Simulation summary

Hf5P7Pd9 (Amm2, #38) (r2SCAN structure, axes a < c < b) was studied in LAK, where its ρλ along the a axis at constant λ equals 42.6 ×10⁻¹⁶ Ω m², its b-axis ρ₀λ figure of merit in the constant-mean-free-path approximation equals 100 ×10⁻¹⁶ Ω m², its (ρ₀λ)_c, constant mean free path equals 43.9 ×10⁻¹⁶ Ω m² and its ratio λ/⟨σ⟩ of mean free path to direction-averaged conductivity (constant λ) equals 53.3 ×10⁻¹⁶ Ω m².

tetragonal CuZr2 (r2SCAN structure) was studied in HSE (remark: the lattice has imaginary phonons at 295 K in one or more functionals), where its ρλ along the a axis at constant λ equals 14.5 ×10⁻¹⁶ Ω m², its (ρ₀λ)_c, constant mean free path equals 27.3 ×10⁻¹⁶ Ω m² and its ratio λ/⟨σ⟩ of mean free path to direction-averaged conductivity (constant λ) equals 17.2 ×10⁻¹⁶ Ω m².

Within LAK, rock-salt titanium carbide (Fm-3m, #225) (remark: not checked against measurements) is found to have a product of bulk resistivity and electron mean free path, ρ₀λ, for constant mean free path of 23.0 ×10⁻¹⁶ Ω m².

Au4KSn2 (I-4c2, #120) (r2SCAN structure) was studied in GGA-PBEsol, where its ρλ along the a axis at constant λ equals 22.9 ×10⁻¹⁶ Ω m², its (ρ₀λ)_c, constant mean free path equals 13.2 ×10⁻¹⁶ Ω m² and its ratio λ/⟨σ⟩ of mean free path to direction-averaged conductivity (constant λ) equals 18.4 ×10⁻¹⁶ Ω m².

Li5Sn2 (R-3m, #166) (r2SCAN structure) was studied in LAK, where its ρλ along the a axis at constant λ equals 23.6 ×10⁻¹⁶ Ω m², its (ρ₀λ)_c, constant mean free path equals 26.6 ×10⁻¹⁶ Ω m² and its ratio λ/⟨σ⟩ of mean free path to direction-averaged conductivity (constant λ) equals 24.5 ×10⁻¹⁶ Ω m².

Within r²SCAN, Mg2Ni3Si (R-3m) (r2SCAN structure) is found to have a ρλ along the a axis at constant λ of 27.8 ×10⁻¹⁶ Ω m², a (ρ₀λ)_c, constant mean free path of 8.88 ×10⁻¹⁶ Ω m² and a ratio λ/⟨σ⟩ of mean free path to direction-averaged conductivity (constant λ) of 16.3 ×10⁻¹⁶ Ω m².

Within RPBE, D019 MoRh3 (P63/mmc, #194) (remark: not checked against measurements) is found to have a ρλ along the a axis at constant λ of 9.97 ×10⁻¹⁶ Ω m², a (ρ₀λ)_c, constant mean free path of 8.02 ×10⁻¹⁶ Ω m² and an orientation-averaged ρ₀λ figure of merit in the constant-mean-free-path approximation of 9.22 ×10⁻¹⁶ Ω m².

Al2Ca3Ge2 (Immm, #71) (r2SCAN structure, axes a < b < c) was studied in HSE, where its ρλ along the a axis at constant λ equals 23.7 ×10⁻¹⁶ Ω m², its b-axis ρ₀λ figure of merit in the constant-mean-free-path approximation equals 30.1 ×10⁻¹⁶ Ω m², its (ρ₀λ)_c, constant mean free path equals 266 ×10⁻¹⁶ Ω m² and its ratio λ/⟨σ⟩ of mean free path to direction-averaged conductivity (constant λ) equals 37.9 ×10⁻¹⁶ Ω m².

Within RPBE, half-Heusler MgPdSb (F-43m, #216) (remark: not checked against measurements) is found to have a product of bulk resistivity and electron mean free path, ρ₀λ, for constant mean free path of 11.9 ×10⁻¹⁶ Ω m².

YIrSn (Pnma) (r2SCAN structure, axes b < a < c) was studied in GGA-PBEsol, where its ρλ along the a axis at constant λ equals 12.8 ×10⁻¹⁶ Ω m², its b-axis ρ₀λ figure of merit in the constant-mean-free-path approximation equals 15.6 ×10⁻¹⁶ Ω m², its (ρ₀λ)_c, constant mean free path equals 30.0 ×10⁻¹⁶ Ω m² and its ratio λ/⟨σ⟩ of mean free path to direction-averaged conductivity (constant λ) equals 17.1 ×10⁻¹⁶ Ω m².

Within LAK, YPd2In (Fm-3m) (r2SCAN structure) (remark: the lattice has imaginary phonons at 295 K in one or more functionals) is found to have a product of bulk resistivity and electron mean free path, ρ₀λ, for constant mean free path of 10.5 ×10⁻¹⁶ Ω m².

AsNiTa (Pnma, #62) (r2SCAN structure, axes b < a < c) was studied in LAK, where its ρλ along the a axis at constant λ equals 44.9 ×10⁻¹⁶ Ω m², its b-axis ρ₀λ figure of merit in the constant-mean-free-path approximation equals 50.4 ×10⁻¹⁶ Ω m², its (ρ₀λ)_c, constant mean free path equals 52.2 ×10⁻¹⁶ Ω m² and its ratio λ/⟨σ⟩ of mean free path to direction-averaged conductivity (constant λ) equals 49.0 ×10⁻¹⁶ Ω m².

Within HSE, Ge2LaRh (Cmcm, #63) (r2SCAN structure, axes c < a < b) is found to have a ρλ along the a axis at constant λ of 12.6 ×10⁻¹⁶ Ω m², a b-axis ρ₀λ figure of merit in the constant-mean-free-path approximation of 43.1 ×10⁻¹⁶ Ω m², a (ρ₀λ)_c, constant mean free path of 10.2 ×10⁻¹⁶ Ω m² and a ratio λ/⟨σ⟩ of mean free path to direction-averaged conductivity (constant λ) of 14.9 ×10⁻¹⁶ Ω m².

Within LAK, Sr3Ge2N2 (P21/m) (r2SCAN structure, axes b < a < c) is found to have a ratio λ/⟨σ⟩ of mean free path to direction-averaged conductivity (constant λ) of 50.9 ×10⁻¹⁶ Ω m².

beta-molybdenum digermanide (r2SCAN structure) was studied in LAK, where its ρλ along the a axis at constant λ equals 75.8 ×10⁻¹⁶ Ω m², its (ρ₀λ)_c, constant mean free path equals 68.3 ×10⁻¹⁶ Ω m² and its ratio λ/⟨σ⟩ of mean free path to direction-averaged conductivity (constant λ) equals 73.1 ×10⁻¹⁶ Ω m².

Within HSE, CrB-type NiZr (r2SCAN structure, axes a < c < b) (remark: the lattice has imaginary phonons at 295 K in one or more functionals) is found to have a ρλ along the a axis at constant λ of 12.9 ×10⁻¹⁶ Ω m², a b-axis ρ₀λ figure of merit in the constant-mean-free-path approximation of 18.8 ×10⁻¹⁶ Ω m², a (ρ₀λ)_c, constant mean free path of 20.9 ×10⁻¹⁶ Ω m² and a ratio λ/⟨σ⟩ of mean free path to direction-averaged conductivity (constant λ) of 16.8 ×10⁻¹⁶ Ω m².